## CuHg$_2$BS$_4$ (space group No. 82), +0.75% uniaxial strain along [100]
DFT (r2SCAN) results
lowest ω$_{opt}$(Γ) (< 0 if imaginary): 34.54 1/cm

## CdSe (space group R3m), -1% uniaxial strain along [1-100]
DFT (r2SCAN) results
computed bandgap: 1.06 eV
experimental value: unstrained CdSe (hexagonal (α)): band gap = 1.7 eV (direct)

## SrGaTaO$_5$ (space group No. 15)
DFT-PBEsol results
ε(0): 23.6

## Cd$_2$SnS$_2$Te (space group No. 156), on the lattice of Pb2SnS2Te
r2SCAN+SOC results
computed bandgap: 0.18 eV

## Zr$_8$LiPdAg$_2$ (space group No. 139)
PET-OMat-S (machine-learned potential) results
lowest ω$_{opt}$(Γ) (< 0 if imaginary): 68.74 1/cm

## Sc$_2$RuIn (space group No. 123)
DFT-PBEsol results
remark: without LO-TO splitting
top zone-centre optical mode: 296 1/cm

## Au2ZnGeS4 (space group #82)
DFT-PBEsol results
average volume per atom: 20.7 Å³/atom

## ScZr$_3$C (space group No. 221)
DFT (LDA) results
DOS within ~0.2 eV of E$_F$: 0.930 states/eV per atom
G$_{Hill}$: 66.38 GPa
Hill-averaged Young's modulus: 170.3 GPa
stiffness matrix element C11: 231.7 GPa
stiffness matrix element C12: 80.57 GPa
stiffness matrix element C44: 60.87 GPa